First-principles data

Formula  Symmetry  Case  Theory  Result
Sr3Ca3Hg4  Amm2  Al substituting for Hg (site 3 of 3), 12.5% Al  PBEsol  a 4.434 Å; unit-cell edge length b 12.18 Å; lattice constant c 11.95 Å; avg. dopant–NN distance (9 neighbors) 3.301 Å; change in cell volume per atom 0.026 %
cuprite (Cu2O)  -  Cl(O) center, site fraction 1/8  PBEsol  a 4.319 Å; avg. dopant–NN distance (4 neighbors) 2.159 Å; change in cell volume per atom 6.958 %
RuB2  Pmmn, No. 59  Fe(Ru) center, site fraction 1/8  r2SCAN  a 2.857 Å; unit-cell edge length b 4.621 Å; lattice constant c 4.008 Å; avg. dopant–NN distance (8 neighbors) 2.126 Å; change in cell volume per atom -1.800 %
Ba2H3NO6  P-62m, No. 189  K(Ba) center, site fraction 1/4  r2SCAN  a 6.904 Å; lattice constant c 3.801 Å; avg. dopant–NN distance (15 neighbors) 2.934 Å; change in cell volume per atom -0.807 %